Simulation summary

| Formula | System | Theory | EA [eV] |
|---|---|---|---|
| (110)-oriented cubic dilithium sulfide surface | 4.0 Å film | r²SCAN | 1.5 |